SnK$_4$GeSe$_6$ (space group #1) by r2SCAN+rVV10 → theoretical band gap 2.18 eV
Cu$_4$BaGe$_2$ (space group #65) by r²SCAN → theoretical band gap 0.00 eV
ZnRhHf$_2$ (space group #123) by r²SCAN → theoretical band gap 0.00 eV
AgPdCa (space group #74) by r²SCAN → theoretical band gap 0.00 eV
MgAgInSn (space group Cm) by HSE06 → theoretical band gap 0.00 eV
AmLi$_2$F$_6$ (space group #162) by r²SCAN → theoretical band gap 1.05 eV
cesium chromate (space group #62) by HSE06 → theoretical band gap 4.66 eV
CdTl$_2$Cl$_2$F$_2$ (space group #139) by HSE06 → theoretical band gap 3.74 eV
K3Sm3ThSe8 (space group R-3m) by HSE06 (remark: 4f levels left out) → theoretical band gap 2.74 eV
Mn$_2$MgCsCl$_8$ (space group #147) by HSE06 → theoretical band gap 0.00 eV
Tc$_5$Si$_3$ (space group #140) by r²SCAN → theoretical band gap 0.00 eV
Cd$_3$AsBrCl$_2$ (space group #6) by HSE06 → theoretical band gap 1.72 eV